We ran rev-vdW-DF2 on ZrSnS4 (P2/m) and found that its formation energy per atom is -1.04 eV per atom.
We ran LDA on orthorhombic B4C2FeLu2Ni3 (C222) and found that its formation energy per atom is -0.56 eV per atom.
We ran PBEsol on fcc Ac and found that its D(E) averaged from about 0.4 eV below to about 0.4 eV above E_F is 1.628 states/eV per atom.
When monoclinic CuPt (C2/m) is calculated with MEAM (force field), the volume is 13.6 A^3/atom.